First-principles data

* ZnS2 [Pa-3]: r2SCAN bulk modulus 81 GPa
* CaB2O4 [P63]: LDA energy of formation -3.08 eV per atom [observed: CaB2O4 (Pbcn): formation enthalpy = -2022.1 kJ/mol, or -2.994 eV/atom (298 K)]
* Cs2In2Sb2I [I4/mmm]: r2SCAN+rVV10 density 5.04 g/cm³, energy above competing phases 24 meV/atom, cohesive energy 2.77 eV/atom, states at Fermi level 0.11 per eV per atom
* tetragonal PtNi4 [I4/m, no. 87]: r2SCAN largest atomic moment 0.86 μB, magnetisation 0.71 T, size of the spin polarisation at Fermi level 73 %, lead of parallel spins over the best other order 86 meV per magnetic atom
* Al5BO5 [P3], (10-12) surface: r2SCAN (remark: may be polar) surface energy 1.74 J/m²
* Cs4Te3Se2S [P1]: r2SCAN+rVV10 density 4.66 g/cm³, cohesive energy 2.91 eV/atom
* Sc4SbI5 [C2/m]: PBEsol volume 29.7 Å³ per atom
* rhombohedral Ac4SbS3 [R-3m, no. 166]: r2SCAN net moment 0.00 μB per atom
* TiNbBi2 [P4mm]: phonons alone in PBEsol, at 300 K, with spin-orbit coupling phonon-limited resistivity at 300 K, with spin-orbit coupling 21.84 μΩ cm, mean free path of electrons at 300 K, with spin-orbit coupling 11.8 nm
* cubic InMgS2 [Fd-3m, no. 227]: r2SCAN, from the Fermi surface mean plasma frequency 3.60 eV
* matlockite-type CaHBr: r2SCAN+rVV10 density 3.47 g/cm³, energy above competing phases -41 meV/atom, cohesive energy 3.56 eV/atom [observed: density = 3.41 g/cm³ (PbFCl type)]
* orthorhombic AlSbTe [Pnma, no. 62]: HSE06+D3 (remark: relaxed again to a c axis 7% shorter than its try's, with a line 92% as strong at 349 cm⁻¹) frequency of the strongest infrared line in HSE06 258 cm⁻¹
* tetragonal FeRbO2 [P4_12_12, no. 92]: r2SCAN+U theoretical band gap 3.64 eV
* monoclinic Cd2Si2AsP3 [C2, no. 5]: phonons at Γ and the response to a field (r2SCAN) static permittivity, as AMSET was given it 12.5, polar phonon's effective energy 35 meV
* tetragonal TiHgCu2Se4 [P-42m, no. 111], temperature: 600, bands: hse06, carriers: holes, doping: 19: r2SCAN's bands fitted to HSE06's (with spin-orbit coupling) band gap of the bands used, in HSE06 with spin-orbit coupling 1.78 eV
* tetragonal SnFe2Nb2Te [P-4m2, no. 115], (112)-oriented surface, spin-unpolarized: r2SCAN+rVV10 work function 4.17 eV
* monoclinic AlK2OHF5 [P2, no. 3]: r2SCAN shear modulus 14 GPa, Young's modulus 37 GPa
* orthorhombic LaAsF [Cmce, no. 64]: r2SCAN density 5.93 g/cm³, energy above competing phases 202 meV/atom, cohesive energy 5.18 eV/atom
* tetragonal BeMgTe2 [I-42d, no. 122]: r2SCAN+rVV10 Debye mean of the sound speeds 2.53 km/s, highest sound speed in any direction 4.51 km/s, lowest sound speed in any direction 1.79 km/s, acoustic impedance of a polycrystal 18.5 MRayl, least lattice thermal conductivity at 300 K by Cahill's model 0.51 W/(m K)
* orthorhombic AlGaCu2Se4 [P222_1, no. 17]: r2SCAN bulk modulus 71 GPa
* orthorhombic TiHfTl4O6 [Amm2, no. 38]: HSE06 volume 21.7 Å³ per atom
* hexagonal SnZnY [P6_3/mmc, no. 194]: PBEsol bulk modulus 72 GPa
* orthorhombic CuGe2Si4As3 [Imm2, no. 44]: HSE06 net moment 0.00 μB per atom
* CuSbSe [Pnma]: r2SCAN+rVV10 density 6.00 g/cm³, energy above competing phases 19 meV/atom, cohesive energy 3.36 eV/atom